First-principles data

LAK on r2SCAN geometries predicts that an O atom (neighbours Zn at 1.91 Å (which has 4 O), In at 2.04 Å (4 O), In at 2.09 Å (4 O); 1.81 Å from the defect) at an O vacancy (charge +1; the missing O was bonded to 3 In and 1 Zn; nearest metals In at 1.9 Å, Zn at 2.2 Å, In at 2.5 Å, In at 2.8 Å and In at 2.9 Å) in low-density non-crystalline InGaZnO₄ (mass density 5.53 g/cm³) (remark: a learned potential made the glass; this form is never the stable one in HSE06) has a s-orbital spin population in the atom's PAW sphere of 0.009 electrons and a l = 1 projected spin population in the atom's PAW augmentation sphere of 0.049 electrons.